First-principles data

Formula	Method	Migration energy [eV]
H migration along the Si⁰-Si³⁺-O path at the Si(001)/SiO2 interface (model B, entry 54, Si-Si bond length 2.34 Å, Si-O-Si bond angle 153°)	HSE06 (CP2K, on relaxed structures, arrangements: 3, test path: True)	1.22
As migration along the Si⁰–Si²⁺–O path at the Si(001)/SiO2 interface (model B, entry 27, Si–Si bond length 2.36 Å, Si–O–Si bond angle 143°)	hybrid DFT (HSE06)	0.3